When C4H6CdClN2O4P (space group #2) is calculated with r2SCAN+rVV10, the elastic modulus c11 is 55.6 GPa, the elastic modulus c12 is 21.4 GPa, the elastic modulus c13 is 26.7 GPa, the elastic modulus c22 is 64.0 GPa, the elastic modulus c23 is 16.8 GPa and the elastic modulus c33 is 40.5 GPa.
We ran r2SCAN on FeCuSb4 (space group P2/m) and found that its elastic modulus c46 is 1.1 GPa.